At the r2SCAN level, an O atom (bonded to 2 Ga and 1 Zn; 3.01 Å from the defect) at an O vacancy holding one H (charge +1; as H on metal; the missing O was bonded to 2 Ga and 1 Zn; nearest metals Ga at 1.7 Å, Ga at 1.9 Å, Zn at 2.3 Å, Ga at 3.6 Å and In at 3.8 Å) in amorphous InGaZnO4 of low density (4.75 g/cm³) (remark: not checked against measurements; a learned potential made the glass; without the cell's charged background, about 0.2 eV higher per unit of positive charge; with the core hole its sign may differ) shows a ΔEB(O 1s, initial state) with respect to the pristine-film O average of -0.02 eV and an O 1s binding energy shift without final-state effects, relative to the same atom in the absence of the defect of -0.15 eV.